When the reaction AlH(CH3)2Br* → Al(CH3)2Br* + H* on Al-terminated Al3Ti(110) is calculated with rev-vdW-DF2 (remark: this method puts whole depositions too far uphill; an adsorbate has partly split), the reaction energy at infinite separation of the adsorbed species is 0.11 eV. When the intermediate in the aqueous cleavage of the Ge-F bond of Ge(OH)3-F by HCl (3 further explicit waters, etchant at 1 mol/L, its parts already together, associative path; at this point: adduct) is calculated with ωB97M-V/SMD//B3LYP-D4, the Ge(central)–F(leaving) Wiberg index is 0.48, the central Ge atomic charge (IAO) is 1.66 e, the net atomic charge of the leaving F from IAO population analysis is -0.61 e and the Ge-Cl Wiberg bond order (new bond) is 0.57. When CN(ads) on CH3C-precovered Rh(111) with a CH3C areal density of 5.0 × 10^14 cm⁻² (slab area 1.01 × 10⁻¹⁴ cm² per cell) is calculated with RPBE//rev-vdW-DF2 (remark: the same calculation in rev-vdW-DF2 missed its lab check on clean surfaces), the ΔE_form with CH4, NH3 and H2 gases as the energy reference is 2.70 eV and the change in adsorption energy relative to the clean surface (positive = weaker binding) is -0.13 eV. When an H on metal at interstitial H (charge -1) in amorphous InGaZnO4 with a low mass density of 5.53 g cm⁻³ is calculated with LAK on r2SCAN geometries (remark: such values missed their lab check, which had only other elements; a learned potential made the glass; some sites include a lasting rearrangement of the glass; most sites probably have a lower form), the size of the quadrupole coupling C_Q of ²H (mean over the 6 sites where it's bonded to 2 In) is 0.044 MHz, the size of the quadrupole coupling C_Q of ²H (mean over the 6 sites where it's bonded to 1 In and 1 Zn) is 0.056 MHz and the size of the quadrupole coupling C_Q of ²H (mean over the 5 sites where it's bonded to 2 Zn) is 0.060 MHz. When the Si-terminated Mo3Si(110) surface with one Si atom at 3.2 Å depth replaced by S is calculated with RPBE on rescaled rev-vdW-DF2 geometries (remark: the same calculation in rev-vdW-DF2 missed its lab check on pure metals), the formation energy of substitutional S on the Si site relative to H2S(g) − H2(g) and Si(s) is 2.81 eV. We ran r2SCAN+rVV10 on O3 adsorbed on W(110), with half a layer of O in threefold hollows (2×1) (coverage 0.88 per nm², reacted: split into 3 × O (on W), 2 O-O bonds opened) (remark: not checked against measurements) and found that its reactive adsorption energy relative to the gas-phase molecule (negative = exothermic) is -13.77 eV. We ran r2SCAN+rVV10 on tetragonal (P42/nmc) HfO2 with Y on 3.12% of the cation sites and Ta on 3.12% of the cation sites (stress-free, one quasi-random Hf30YTaO64 cell) and found that its ρ is 10.416 g/cm³. We ran r2SCAN on off-center F on Si's site in PtSi (Pnma) (remark: not checked against measurements; the crystal distorts easily, so it may depend on the cell; may depend on the cell's size) and found that its formation energy relative to the most stable F site in the extreme Pt-rich limit, where a native defect has zero formation energy is 0.00 eV, its formation energy relative to the most stable F site in the extreme Si-rich limit, where a native defect has zero formation energy is 1.10 eV and its defect formation energy relative to the lowest-energy F site, with chemical potentials halfway between their extremes is 0.54 eV. We ran r2SCAN on HSE06 geometries on an interstitial gold atom in alpha-quartz silicon dioxide (P3221, #154) (charge 0, spin 1/2, about C1 symmetry, nucleus: O with 2 Si at 1.61 to 1.62 Å, 3.1 Å from the atom with the most spin) (remark: this charge is never the stable one) and found that its ¹⁷O quadrupole coupling constant is -5.29 MHz and its net unpaired spin inside the atomic Voronoi polyhedron is 0.019 electrons. When the band of the wag of CH2 bonded to C and N (mixed with the umbrella of CH3 bonded to C; 3 modes per cell) at the reacting site after the step Hf(NEtMe)4 → Hf(NEtMe)3* + NEtMe* on bare Si(100), with buckled dimers (p(2×2)) (1.2 nm² cell) is calculated with PBEsol (remark: not checked against measurements; the product may have lower forms; rough, from few k-points), the IIR per cell (in-plane, x + y) is 50 km/mol. We ran HSE06 on r2SCAN+rVV10 geometries on Be-alloyed rock-salt MgO containing 5 Be in place of Mg per 16 formula units (a single unstressed quasi-random cell) (remark: not checked against measurements) and found that its formation energy from 0.687 MgO (rock salt) + 0.313 BeO (wurtzite) is 325.1 meV per formula unit. When an N atom (in C4H12NSi; bonded to 2 C and Si, and to Mo of the surface) of reacted SiMe3(NMe2) (split into C4H12NSi (on Mo) and CH3 (on Mo)) on clean Mo(110) (at a coverage of 0.89/nm²) is calculated with r2SCAN ΔSCF on r2SCAN+rVV10 geometries (remark: its lab check passed, but had no case like this; other products may be lower), the N 1s XPS peak position on a Fermi-referenced binding-energy scale calibrated with one measured line is 399.14 eV. We ran PBE0-D3(BJ)/SMD//B3LYP-D4 on Si nitride Si-N scission by H3PO4 (Si(NH2)F2-NHSiH3 cluster, aqueous phase) (associative pathway, 3 additional explicit waters, etchant concentration 1 mol/L) (remark: this method missed its lab check; the vibrations don't confirm a saddle) and found that its activation free energy from the separated reactants to the first transition state (Si–O bond formation) at 25 °C is 27.7 kJ/mol. When the reaction Al(CH2CHCH2)(N(CH3)2)2* → Al(N(CH3)2)2* + CH2CHCH2* on Al/Co-terminated CoAl(110) is calculated with optB88-vdW//rev-vdW-DF2 (remark: this method puts whole depositions too far uphill; the program warned about an electronic state), the reaction energy at infinite separation of the adsorbed species is -0.12 eV. When a loss peak (mostly the scissor of NH2 bonded to Si) in the infrared difference spectrum (after less before, reacting groups only, field normal to the surface, 20 cm-1 line width) of the step N-H* + HfCp(NMe2)3 → N-Hf(C5H5)(NMe2)2* + HNMe2 on β-Si3N4(0001) with 6.0 NH2/nm² and 6.0 NH/nm² (computational cell 1.5 nm² in area) is calculated with r2SCAN+rVV10 (remark: such values missed their lab check in r2SCAN+rVV10; the product may have lower forms), the band position (harmonic approximation) is 1532 cm⁻¹. We ran ωB97X-D3(BJ) on gaseous CoI(CO)2⁺ (quartet, cation of: dicarbonyliodocobalt) (remark: a ground state's spin is unsure) and found that its Hirshfeld charge on Co is 0.35 e, its Hirshfeld charge on I is 0.15 e, its Hirshfeld charge per carbonyl ligand is 0.25 e, its Co Hirshfeld spin population is 2.33, its I Hirshfeld spin population is 0.59 and its Hirshfeld spin population ρs of each carbonyl is 0.04. We ran optB88-vdW//rev-vdW-DF2 on SiCl2 adsorbed on Si-terminated t-WSi2(112) (remark: the same calculation in rev-vdW-DF2 missed its lab check) and found that its chemisorption or physisorption energy (negative if bound) is -2.17 eV and its ΔE_form with HCl, SiH4 and H2 gases as the energy reference is -2.43 eV. When a tungsten substitutional on aluminum in w-aluminum nitride (energetically preferred configuration in each charge state) is calculated with r2SCAN (remark: not checked against measurements), the lowest principal value of the elastic dipole tensor for q = +2, EF = E_VBM (positive = expansive) is 2.0 eV, the intermediate principal double-force moment of the defect (elastic dipole, positive = expansive), charge +2, Fermi level at the top of the valence band is 4.4 eV and the maximum eigenvalue of the elastic dipole tensor Pij for q = +2 and EF = E_VBM (positive = expansive) is 15.2 eV. When near-interfacial V_O defect with one N atom added, a-HfO2 on a-InGaZn4O7 (z = 1.8 Å into amorphous InGaZn4O7, with z = 0 at interface 1) is calculated with TASK (remark: one site in one model; a metastable level in HSE06; the glass itself may hold the carrier; includes a wider rearrangement of the stack; its depth differs with its charge; the same calculation in HSE06 missed its lab check), the +2/+1 CTL referenced to the VBM of amorphous InGaZn4O7 is 1.37 eV and the +1/0 CTL referenced to the VBM of amorphous InGaZn4O7 is 0.78 eV. When the reaction OH(surface) + HBr(g) → Br(surface) + H2O(g) on reconstructed hydroxylated (0001) surface of hexagonal La2O3 with 0.8 of its OH groups per nm² replaced by bromine (periodic surface cell, 1.20 nm² in area) is calculated with RPBE//r2SCAN+rVV10 (remark: not checked against measurements), the average ΔE of reaction over the coverage range from zero to the present coverage is -1.14 eV. When the gas-phase addition pathway from MoO2I2 + HCHO to Mo(HCOO)(OH)I2 is calculated with ωB97X-D3(BJ), the r(H···C) in the product (cleaved bond) is 3.52 Å, the Mayer bond order (MBO) of the cleaved H–C bond in the product is 0.00, the length of the newly formed H–O bond in the product is 0.97 Å, the H-O Mayer BO (bond formed, product) is 0.93, the length of the newly formed C–O bond in the product is 1.24 Å and the C-O Mayer BO (bond formed, product) is 1.52. When a Ga atom (bonded to 4 O; to 5 O without the defect; 3.09 Å from the defect) at interstitial H (charge -1; as a hydroxyl; nearest metals Ga at 2.6 Å, Zn at 2.7 Å, Ga at 3.1 Å, Ga at 3.2 Å and Ga at 3.3 Å) in amorphous gallium zinc oxide with an atomic Ga:Zn ratio of 5:1 is calculated with r2SCAN (remark: such values missed their lab check; a learned potential made the glass; metals trap two of the electrons, and in HSE06 such forms are almost never as stable as charge +1; includes a lasting rearrangement of the glass), the ⁷¹Ga quadrupole coupling C_Q (eQV_zz/h) is 18.4 MHz and the EFG asymmetry parameter η is 0.60. When an interstitial nitrogen atom in baddeleyite-type hafnia (net magnetization 1 μB (q = +2), 0 μB (q = +1)) is calculated with DD-r2SCAN (remark: such values missed their lab check), the vertical optical emission energy, conduction band to defect, charge +2 before capture is 1.96 eV and the vertical photoionization energy for electron emission from charge state +1 is 6.00 eV. We ran r2SCAN-D4/SMD//B3LYP-D4 on Si nitride Si-N scission by NH3 (Si(NH2)2F-NHSiH3 cluster, aqueous phase) (associative pathway, 3 additional explicit waters, etchant concentration 1 mol/L) (remark: this method missed its lab check) and found that its ΔGRC relative to isolated reactants (T = 25 °C) is 22.6 kJ/mol, its ΔG(INT1, adduct) at 25 °C relative to separated reactants is 17.3 kJ/mol, its free energy of the hydrogen-transfer transition state TS2 with respect to the isolated reactants at 25 °C is 14.6 kJ/mol, its Gibbs free energy of the second intermediate (adduct) relative to the separated reactants at 25 °C is -24.3 kJ/mol, its ΔG(TS3, Si–N formation) vs. separated reactants at 25 °C is 43.1 kJ/mol and its G(INT3, adduct) − G(separated reactants) at 25 °C is 25.9 kJ/mol. When a Zn atom (neighbours O at 1.94, 1.98 and 2.05 Å; H at 1.73 Å; nearest metal Zn at 3.07 Å; 1.73 Å from the defect) at an O vacancy holding two H (charge +2; as one H on metal and a hydroxyl; the missing O was bonded to 4 In and 1 Zn; nearest metals Zn at 2.0 Å, In at 2.3 Å, In at 2.6 Å, In at 2.7 Å and In at 2.8 Å) in amorphous indium zinc oxide with an atomic In:Zn ratio of 5:1 is calculated with LAK ΔSCF on r2SCAN geometries (remark: not checked against measurements; a learned potential made the glass; without the cell's charged background, about 0.2 eV higher per unit of positive charge), the XPS chemical shift ΔEb of the Zn 2p level relative to its mean in the defect-free film is 0.47 eV. We ran HSE06 ΔSCF on r2SCAN+rVV10 geometries on a C atom (in CH3; bonded to 3 H, and to In of the surface) of reacted GaMe3 (split into C2H6Ga (on P) and CH3 (on In)) on clean InP(110) surface (at a coverage of 0.68/nm²) (remark: not checked against measurements; other products may be lower) and found that its ΔEB(C 1s) relative to gas-phase TMGa (C bound to 3 H and Ga) is -1.71 eV. We ran r2SCAN+rVV10 on a single Mo adatom on Cu(100) under 3% of biaxial tension (remark: not checked against measurements) and found that its hopping barrier along the easiest diffusion direction is 0.485 eV and its surface exchange barrier is 0.612 eV. When a Ga atom (bonded to 4 O; 3.00 Å from the defect) at an O vacancy holding one H (charge -1; as H on metal; the missing O was bonded to 3 Ga; nearest metals Ga at 1.6 Å, In at 1.8 Å, Ga at 2.1 Å, Ga at 3.1 Å and Ga at 3.4 Å) in amorphous indium gallium oxide with an atomic In:Ga ratio of 1:5 is calculated with LAK on r2SCAN geometries (remark: such values missed their lab check; a learned potential made the glass; metals trap two of the electrons, and in HSE06 such forms are almost never as stable as charge +1), the ⁷¹Ga quadrupole coupling C_Q (eQV_zz/h) is -19.6 MHz. When aniline adsorbed on TiN(111), with a full layer of F in the places of the next N (0.93 nm² cell, gas at 10 Pa) is calculated with transition-state theory on rev-vdW-DF2//r2SCAN+rVV10 (remark: not checked against measurements), the base-10 logarithm of the equilibrium fractional coverage of the intact adsorbate at 250 °C, without reactions is -9.0. We ran harmonic transition-state theory on r2SCAN+rVV10//rev-vdW-DF2 on the elementary step CH3CO* → CH2CO* + H* on Zn-covered Ir(111) with 15.5 preadsorbed Zn atoms per nm² (slab area 1.03 × 10⁻¹⁴ cm² per cell) (remark: the same calculation in rev-vdW-DF2 missed its lab check on clean surfaces' barriers) and found that its log10 of the forward rate constant in s⁻¹ at 200 °C is -3.6, its log10 of the forward rate constant in s⁻¹ at 300 °C is -0.8, its log10 of the forward rate constant in s⁻¹ at 400 °C is 1.1 and its log10 of the site-normalized backward rate constant in s⁻¹ at unit coverages, 300 °C is 7.0. When interstitial Cr in ferroelectric LiNbO3 (R3c) is calculated with HSE06 (remark: a lower state may be missing; less sure for a partly filled d or f shell; an unsure finite-size correction; a charge may not be stable; the host's gap is unsure; the guest may have taken a host atom's site; this method missed its lab check), the (+6/+5) defect level above the top of the valence band is 0.87 eV and the (+6/+5) defect level below the bottom of the conduction band is 4.36 eV. When the reaction RuCpEt(CO)2 → Ru(C5H5)(CO)2* + Et* (RuCpEt(CO)2 = dicarbonyl(cyclopentadienyl)(ethyl)ruthenium) on Cu2O(100) slab with 5.6 bridge-bonded OH per nm² (native Cu oxide model) (at a gas pressure of 10 Pa, in a 1.43 nm² simulation cell) is calculated with transition-state theory on HSE06-D3(BJ)//r2SCAN+rVV10 (remark: r2SCAN+rVV10 missed its lab check on sticking probabilities; the saddle covers only part of the step; with estimated vibrations), the lg(k/s⁻¹) for the reaction starting from the adsorbed state, 250 °C is -5.2.